DFT results

* interstitial H near the interface of SiO2 on relaxed Si0.25Ge0.75(001), 0.6 Å deep in Si0.25Ge0.75 from interface 2, bonded to 2 Si in the +1 charge state and to 1 Si in the -1 state: r2SCAN meta-GGA (remark: one site in one model; a metastable level in HSE06; its rebonding leaves an atom further out short of a bond; the same calculation in HSE06 missed its lab check) transition level above valence band of Si0.25Ge0.75 (+1/0) 0.34 eV